DFT results

| Compound | Space group | Method | Remark | Result | observed |
|---|---|---|---|---|---|
| monoclinic Ca3Li4Si2N6 | No. 12 | HSE06 | - | calculated band gap E_g 3.52 eV | - |
| triclinic AlGa2Mg4 | No. 2 | r2SCAN | - | 4s orbital population per Ga atom (occupied states) 1.4; band center ε_4s − E_F of occupied Ga states -6.70 eV; 4p orbital population per Ga atom (occupied states) 3.1; band center ε_4p − E_F of occupied Ga states -3.17 eV; 3p orbital population per Al atom (occupied states) 3.1; band center ε_3p − E_F of occupied Al states -3.24 eV | - |
| Cd2TeS | P-4m2 | r2SCAN+rVV10 | - | 4d orbital population per Cd atom (occupied states) 10; normalized first moment of the occupied Cd 4d projected density of states about the VBM -8.17 eV; 5s orbital population per Te atom (occupied states) 1.9; normalized first moment of the occupied Te 5s projected density of states about the VBM -10.66 eV; 5p orbital population per Te atom (occupied states) 5.1; normalized first moment of the occupied Te 5p projected density of states about the VBM -1.83 eV | - |
| triclinic GaMn2MgO6 | No. 1 | r2SCAN+U | - | formation enthalpy -2.20 eV per atom | - |
| tetragonal AuNiTi | No. 107 | r2SCAN | - | elastic modulus c11 223 GPa; elastic modulus c12 174 GPa; elastic modulus c13 141 GPa; elastic modulus c33 276 GPa; elastic modulus c44 78.4 GPa; elastic modulus c66 121 GPa | - |
| tetragonal RhNiMn2N | No. 123 | r2SCAN | - | volume per atom 11.5 A^3/atom | - |
| orthorhombic SiO2 (silicon(IV) oxide) | No. 63 | r2SCAN | - | m_e* along c 0.60 m_0; electron effective mass m_e* along the a direction 0.62 m_0; conduction-band effective mass along b 0.64 m_0 | SiO2 (amorphous): electron mass = 0.5 m_e (film, tunnelling effective mass, thermally grown thin oxide, Fowler-Nordheim tunnelling) |
| tetragonal NiLa2N2 | No. 139 | r2SCAN | - | volume per atom 17.0 A^3/atom | - |
| monoclinic MoTi2C2 | No. 12 | r2SCAN | metallic, and in good metals electrons carry most of the heat | B/G 1.99; longitudinal sound velocity v_L 7.36 km s⁻¹; transverse speed of sound 4.04 km s⁻¹; average acoustic velocity 4.50 km s⁻¹; Debye temperature θ_D 588 K; lower limit of lattice thermal conductivity 1.7 W/mK | - |
| hexagonal AlHf4C2P | No. 187 | r2SCAN | - | product of resistivity and electron mean free path along the least favourable axis 92.2 ×10⁻¹⁶ Ω m² | - |
| monoclinic Rh2Zr7Hf2 | No. 12 | r2SCAN | - | Hf 5d PDOS at E_F (states/eV/Hf atom) 0.98; Zr 4d PDOS at E_F (states/eV/Zr atom) 1.24; Rh 4d PDOS at E_F (states/eV/Rh atom) 0.41 | - |
| orthorhombic AlInY4O | No. 63 | r2SCAN | - | Bader partial charge averaged over Y sites 1.52 e; Bader partial charge averaged over In sites -2.30 e; Bader partial charge averaged over Al sites -2.24 e; Bader partial charge averaged over O sites -1.55 e | - |
| trigonal Be8RuMo3 | No. 156 | r2SCAN | - | avg. Bader vol. (Mo) 17.3 Å³; avg. Bader vol. (Ru) 21.1 Å³; avg. Bader vol. (Be) 4.6 Å³ | - |
| Cm2GeCl2 | P-3m1 | r2SCAN+rVV10 | - | absolute local spin moment on curium including SOC 6.60 μ_B | - |
| triclinic Ca10As6O27C | No. 1 | r2SCAN shifted to the HSE06 gap | - | refractive index at 589 nm in a direction 22° from the b axis 1.73; refractive index at 589 nm in a direction 22° from the a axis 1.74; refractive index (589 nm, 47° from c) 1.74 | - |
| tetragonal Ta2SiH | No. 140 | r2SCAN | - | DOS at E_F 0.40 per eV per atom | - |
| monoclinic SbTeI (antimony telluride iodide) | No. 12 | r2SCAN+rVV10 | - | B/G 2.03; longitudinal sound velocity v_L 2.41 km s⁻¹; transverse speed of sound 1.31 km s⁻¹; average acoustic velocity 1.47 km s⁻¹; Debye temperature θ_D 133 K; lower limit of lattice thermal conductivity 0.26 W/mK | - |
| monoclinic Mo2LiSbO8 | No. 15 | r2SCAN | - | K_0 66 GPa | - |
| rhombohedral Al3TlK2F12 | No. 166 | r2SCAN shifted to the HSE06 gap+SOC | - | photon energy hν at the 1 per micron onset of direct absorption 6.46 eV; calculated blueshift of the absorption onset from the bandgap 0.10 eV; photon energy hν at the 10 per micron onset of direct absorption 6.46 eV; direct optical absorption coefficient α at λ = 589 nm 0.00 per μm; limiting efficiency of a 0.5-micrometre-thick solar cell based on the direct absorption spectrum 0.0 % | - |
| monoclinic GaCuF6 | No. 12 | r2SCAN+rVV10 shifted to the HSE06 gap | - | photon energy hν at the 1 per micron onset of direct absorption 4.00 eV; calculated blueshift of the absorption onset from the bandgap 0.10 eV; photon energy hν at the 10 per micron onset of direct absorption 4.06 eV; direct optical absorption coefficient α at λ = 589 nm 0.00 per μm; limiting efficiency of a 0.5-micrometre-thick solar cell based on the direct absorption spectrum 0.0 % | - |
| monoclinic CuWO4 (cupric tungstate) | No. 14 | r2SCAN | - | m_e* along c 0.39 m_0; conduction-band effective mass along b 1.4 m_0; electron effective mass m* parallel to the reciprocal axis a* 6.8 m_0 | - |
| monoclinic Pt3Ca2Ge2 | No. 12 | r2SCAN | - | elastic modulus c46 0.1 GPa | - |
| thiourea phase I (thiocarbamide) | - | r2SCAN+SOC | - | spin splitting ΔE_VB 0.00 meV; conduction-band spin splitting 0.00 meV | - |
| tetragonal CoCu2GeSe4 | No. 121 | r2SCAN | - | electron mass m* in the basal (ab) plane 1.2 m_0; m_e* along c 8.8 m_0 | - |
| K2PaCl4F2 | C2/m | HSE06 | - | calculated lowest direct bandgap 3.34 eV | - |
| rhombohedral CuAg3F8 | No. 166 | r2SCAN | - | Cu–F nearest-neighbor distance 1.91 angstrom; Ag–F nearest-neighbor distance 2.16 angstrom | - |
| trigonal TcRhAcO6 | No. 149 | r2SCAN shifted to the HSE06 gap | - | calculated blueshift of the absorption onset from the bandgap 0.10 eV; photon energy hν at the 10 per micron onset of direct absorption 1.39 eV; direct optical absorption coefficient α at λ = 589 nm 28 per μm; limiting efficiency of a 0.5-micrometre-thick solar cell based on the direct absorption spectrum 29.9 % | - |
| triclinic C16H12ClFO3S | No. 2 | r2SCAN+rVV10 | - | volume per atom 10.2 A^3/atom | - |
| HoCdRhO4 | Imma | HSE06 | 4f levels left out | calculated band gap E_g 1.88 eV | - |
| tetragonal Pt3Co | No. 123 | r2SCAN | - | volume-specific absorption cross-section σ_abs/V of a small sphere in H₂O (400–700 nm) 12 μm²/μm³; volume-specific absorption cross-section σ_abs/V of a small sphere in H₂O (700–1350 nm) 2.6 μm²/μm³ | - |
| orthorhombic PbNa2TeSe | No. 63 | r2SCAN+rVV10 | - | Na–Se nearest-neighbor distance 2.80 angstrom; Pb–Te nearest-neighbor distance 3.07 angstrom | - |
| tetragonal Rh3RuZr4 | No. 123 | r2SCAN | - | V_zz at the Ru nucleus 1.06 ×10²¹ V/m²; asymmetry parameter η of the Ru EFG tensor 0.00; absolute value of the nuclear quadrupole coupling constant of ruthenium 11.8 MHz; highest nuclear quadrupole resonance frequency of ruthenium 3.55 MHz | - |